Formula  Symmetry  System  Functional  Remark  Result
monoclinic HfO2(-111) hydroxylated to 2.3 bridged and 2.3 terminal OH groups/nm²  -  C atom (in C8H8O2Ru; bonded to 2 H and 2 C; one of 2 alike) of the adsorbed product of the step Ru(chd)(CO)3 → Ru(chd)(CO)2* + CO (chd = 1,3-cyclohexadiene), coverage 0.76 per nm²  PBEsol ΔSCF on r2SCAN+rVV10 geometries  its lab check passed, but had no case like this; the product may have lower forms  C 1s binding energy (referenced to the vacuum level of the adsorbate-free surface, calibrated to one measured line) 289.75 eV
one Cr atom on free-standing graphene with a four-atom hole (one C and its three neighbours) whose 6 rim atoms each carry one H  -  -  RPBE on r2SCAN+rVV10 geometries  the same calculation in r2SCAN+rVV10 missed its lab check  Eb at the lowest-energy site, relative to the free atom (positive = bound) 0.99 eV; lowest-energy-site energy with respect to an adatom on the pristine monolayer -1.04 eV
a free-standing (100) film of 6 cation layers cut from polar orthorhombic (Pca21) Hf0.5Zr0.5O2  -  polar axis c, Hf and Zr in alternate planes, with 2 HCl taken up on each face per 26 Å² cell  LDA on r2SCAN+rVV10 geometries  not checked against measurements  surface energy per unit area (mean of both faces, relative to the crystal and free HCl at 0 K) -0.4 J m-2; relative energy ΔE taking the bulk m-phase (P21/c) and isolated HCl at 0 K as zero -58.4 meV per cation; bulk energy of the parent phase with respect to monoclinic P21/c bulk 43.3 meV per cation; integral adsorption energy per HCl, starting from the uncovered film (negative for exothermic uptake) -1.755 eV
InGaZnO4  P2/m, No. 10  Tc substituting for Ga, with its cations ordered, net spin 1 μB at charge +3 and 2 μB at charge +2  DFT (r2SCAN)  one charge would lose its carrier to a band; from an extrapolated curve; such barriers missed their lab check, and real ones can be far lower  classical barrier to electron trapping by the defect in charge state +3, from configuration-coordinate curves 0.42 eV; Eb (Marcus), electron capture, q = +3 0.57 eV; non-radiative hole-capture barrier by Marcus theory, starting from charge state +2 0.33 eV
gaseous Ir(NH2)2  -  name: diamidoiridium  B2GP-PLYP-D3(BJ)//ωB97X-D3(BJ)  not checked against measurements; a ground state's spin is unsure  ionization energy (adiabatic) 7.98 eV
gas-phase reaction ZnH(hmds) → ZnH + hmds  -  hmds: bis(trimethylsilyl)amido  a collision-limit estimate on CCSD(T)//PBE0-D3(BJ)  not checked against measurements  upper bound on log10(k∞/s⁻¹) at 200 °C -27.8; upper bound on log10(k∞/s⁻¹) at 300 °C -19.6; upper bound on log10(k∞/s⁻¹) at 400 °C -13.9
a shorted capacitor of polar (Pca21) Hf0.5Zr0.5O2 (001) between Nb(110) electrodes  -  8 cation planes thick, ordered alloy, bcc Nb strained to fit the film, abrupt single-domain model, polarization counted from cubic fluorite  PBEsol with a finer k-mesh on r2SCAN+rVV10 geometries  the same calculation in r2SCAN+rVV10 missed its lab check; includes any change in the interface's bonding  ΔΦB for electrons (P away from electrode − P toward electrode) 0.20 eV
gaseous BH  -  name: boron monohydride  ωB97M-V without VV10//ωB97X-D3(BJ)  -  total dipole moment 1.50 D